KCaZnBr5 (C2/c); r2SCAN+rVV10 shifted to the HSE06 gap; refractive index at long wavelengths 1.74; electronic permittivity 3.04; refractive index at 589 nm 1.78; birefringence at long wavelengths 0.022; birefringence at 589 nm 0.024; Abbe number 33
SrHfCl6 (R-3, No. 148); r2SCAN+rVV10 shifted to the HSE06 gap; refractive index at long wavelengths 1.80; electronic permittivity 3.24; refractive index at 589 nm 1.83; birefringence at long wavelengths 0.002; birefringence at 589 nm 0.001; Abbe number 32
AlMo4S8 (R3m); r2SCAN shifted to the HSE06 gap; refractive index at long wavelengths 3.30; electronic permittivity 10.9; refractive index at 589 nm 3.55; birefringence at long wavelengths 0.002; birefringence at 589 nm 0.059; onset of direct absorption at 1 per μm 1.11 eV
Rb2KCdBr5 (I4/mcm); r2SCAN+rVV10 shifted to the HSE06 gap; refractive index at long wavelengths 1.73; electronic permittivity 2.99; refractive index at 589 nm 1.76; birefringence at long wavelengths 0.013; birefringence at 589 nm 0.015; Abbe number 31
RbBa4P3O (I4/mcm, No. 140); r2SCAN+rVV10 shifted to the HSE06 gap; refractive index at long wavelengths 2.53; electronic permittivity 6.40; refractive index at 589 nm 2.90; birefringence at long wavelengths 0.032; birefringence at 589 nm 0.112; onset of direct absorption at 1 per μm 2.07 eV
C13H6CrO5 (P-1, No. 2); r2SCAN+rVV10 shifted to the HSE06 gap; refractive index at long wavelengths 2.02; electronic permittivity 4.07; refractive index at 589 nm 2.58; birefringence at long wavelengths 0.197; birefringence at 589 nm 1.290; onset of direct absorption at 1 per μm 2.02 eV
CaBi2TiO6 (R3, No. 146); r2SCAN shifted to the HSE06 gap; refractive index at long wavelengths 2.32; electronic permittivity 5.40; refractive index at 589 nm 2.43; birefringence at long wavelengths 0.106; birefringence at 589 nm 0.132; Abbe number 18
BiInS (Pnma, No. 62); r2SCAN shifted to the HSE06 gap with spin–orbit coupling; refractive index at long wavelengths 3.63; electronic permittivity 13.2; refractive index at 589 nm 3.78; birefringence at long wavelengths 0.569; birefringence at 589 nm 0.872; onset of direct absorption at 1 per μm 0.81 eV
Cs2LiAlCl6 (P-3m1, No. 164); r2SCAN+rVV10 shifted to the HSE06 gap; refractive index at long wavelengths 1.71; electronic permittivity 2.91; refractive index at 589 nm 1.73; birefringence at long wavelengths 0.001; birefringence at 589 nm 0.001; Abbe number 53
PaV3O6 (R3, No. 146); r2SCAN+U shifted to the HSE06 gap; refractive index at long wavelengths 2.59; electronic permittivity 6.70; refractive index at 589 nm 2.43; birefringence at long wavelengths 0.390; birefringence at 589 nm 0.658; onset of direct absorption at 1 per μm 1.58 eV
KCoTeO6 (P312); r2SCAN+U shifted to the HSE06 gap; refractive index at long wavelengths 2.23; electronic permittivity 4.97; refractive index at 589 nm 2.64; birefringence at long wavelengths 0.294; birefringence at 589 nm 0.589; onset of direct absorption at 1 per μm 2.18 eV
matlockite (PbClF) (P4/nmm); r2SCAN shifted to the HSE06 gap; refractive index at long wavelengths 2.06; electronic permittivity 4.24; refractive index at 589 nm 2.12; birefringence at long wavelengths 0.100; birefringence at 589 nm 0.113; Abbe number 27 [experiment: refractive index = 2.1 (matlockite, at 589 nm)]
zircon-type ZrSiO4; r2SCAN shifted to the HSE06 gap; refractive index at long wavelengths 1.89; electronic permittivity 3.57; refractive index at 589 nm 1.91; birefringence at long wavelengths 0.058; birefringence at 589 nm 0.059; Abbe number 51 [experiment: refractive index = 2 (zircon), electronic permittivity = 3.84 (zircon, at optical frequencies, approximate), size of the birefringence = 0.059 (zircon, high-type zircon)]
MgCdS2 (P1); r2SCAN shifted to the HSE06 gap; refractive index at long wavelengths 2.18; electronic permittivity 4.75; refractive index at 589 nm 2.28; birefringence at long wavelengths 0.072; birefringence at 589 nm 0.087; Abbe number 15
AlMoSbO6 (P-31c, No. 163); r2SCAN shifted to the HSE06 gap; refractive index at long wavelengths 2.17; electronic permittivity 4.72; refractive index at 589 nm 2.33; birefringence at long wavelengths 0.038; birefringence at 589 nm 0.104; onset of direct absorption at 1 per μm 2.00 eV
C14H14B2N2O12Pt (P-1, No. 2); r2SCAN+rVV10 shifted to the HSE06 gap; refractive index at long wavelengths 1.76; electronic permittivity 3.09; refractive index at 589 nm 1.80; birefringence at long wavelengths 0.401; birefringence at 589 nm 0.444; Abbe number 25
Rb4ScPu3Se8 (R-3m, No. 166); r2SCAN+rVV10 shifted to the HSE06 gap; refractive index at long wavelengths 2.30; electronic permittivity 5.27; refractive index at 589 nm 2.63; birefringence at long wavelengths 0.231; birefringence at 589 nm 0.540; onset of direct absorption at 1 per μm 2.13 eV
CrI2Br (C2/m); r2SCAN+U+rVV10 shifted to the HSE06 gap; refractive index at long wavelengths 2.39; electronic permittivity 5.73; refractive index at 589 nm 2.83; birefringence at long wavelengths 0.225; birefringence at 589 nm 0.444; onset of direct absorption at 1 per μm 2.20 eV
PbZnP2O7 (P21/c, No. 14); r2SCAN shifted to the HSE06 gap; refractive index at long wavelengths 1.78; electronic permittivity 3.18; refractive index at 589 nm 1.81; birefringence at long wavelengths 0.025; birefringence at 589 nm 0.026; Abbe number 47
Ra2LaPaO6 (C2/m, No. 12); r2SCAN shifted to the HSE06 gap; refractive index at long wavelengths 1.95; electronic permittivity 3.82; refractive index at 589 nm 1.99; birefringence at long wavelengths 0.016; birefringence at 589 nm 0.017; Abbe number 44
GdErH2I4 (P-6m2); r2SCAN+rVV10 shifted to the HSE06 gap; refractive index at long wavelengths 2.24; electronic permittivity 5.00; refractive index at 589 nm 2.32; birefringence at long wavelengths 0.018; birefringence at 589 nm 0.026; Abbe number 22
Pu2PoO6 (P-3m1, No. 164); r2SCAN shifted to the HSE06 gap; refractive index at long wavelengths 2.40; electronic permittivity 5.76; refractive index at 589 nm 2.51; birefringence at long wavelengths 0.114; birefringence at 589 nm 0.152; Abbe number 15
Cr3SCl7 (P3m1, No. 156); r2SCAN+U+rVV10 shifted to the HSE06 gap; refractive index at long wavelengths 2.11; electronic permittivity 4.43; refractive index at 589 nm 2.20; birefringence at long wavelengths 0.120; birefringence at 589 nm 0.147; Abbe number 14
sidorenkite (Na3Mn(CO3)(PO4)); r2SCAN+U shifted to the HSE06 gap; refractive index at long wavelengths 1.58; electronic permittivity 2.49; refractive index at 589 nm 1.59; birefringence at long wavelengths 0.069; birefringence at 589 nm 0.072; Abbe number 63 [experiment: refractive index = 1.563 (sidorenkite, at 589 nm)]
Ga2CrCl8 (C2/m, No. 12); r2SCAN+U+rVV10 shifted to the HSE06 gap; refractive index at long wavelengths 1.71; electronic permittivity 2.93; refractive index at 589 nm 1.73; birefringence at long wavelengths 0.069; birefringence at 589 nm 0.074; Abbe number 44
CsInVCl6 (P312, No. 149); r2SCAN+U+rVV10 shifted to the HSE06 gap; refractive index at long wavelengths 1.71; electronic permittivity 2.91; refractive index at 589 nm 1.75; birefringence at long wavelengths 0.035; birefringence at 589 nm 0.057; Abbe number 20
MnAlPaO5 (C2/c, No. 15); r2SCAN+U shifted to the HSE06 gap; refractive index at long wavelengths 2.17; electronic permittivity 4.70; refractive index at 589 nm 2.25; birefringence at long wavelengths 0.084; birefringence at 589 nm 0.080; Abbe number 18
CsGa2P5O16 (Pc, No. 7); r2SCAN shifted to the HSE06 gap; refractive index at long wavelengths 1.59; electronic permittivity 2.51; refractive index at 589 nm 1.60; birefringence at long wavelengths 0.010; birefringence at 589 nm 0.010; Abbe number 81
Cs2(PF6)F2 (C2/m, No. 12); r2SCAN shifted to the HSE06 gap; refractive index at long wavelengths 1.39; electronic permittivity 1.92; refractive index at 589 nm 1.40; birefringence at long wavelengths 0.120; birefringence at 589 nm 0.141; Abbe number 43
NaGa(SO4)2 (C2/m, No. 12); r2SCAN shifted to the HSE06 gap; refractive index at long wavelengths 1.61; electronic permittivity 2.58; refractive index at 589 nm 1.62; birefringence at long wavelengths 0.024; birefringence at 589 nm 0.026; Abbe number 78
AgScS2 (R-3m, No. 166); r2SCAN shifted to the HSE06 gap; refractive index at long wavelengths 2.46; electronic permittivity 6.07; refractive index at 589 nm 2.65; birefringence at long wavelengths 0.146; birefringence at 589 nm 0.143; onset of direct absorption at 1 per μm 3.28 eV
VOF2 (P2, No. 3); r2SCAN+U shifted to the HSE06 gap; refractive index at long wavelengths 1.78; electronic permittivity 3.17; refractive index at 589 nm 1.82; birefringence at long wavelengths 0.239; birefringence at 589 nm 0.254; Abbe number 29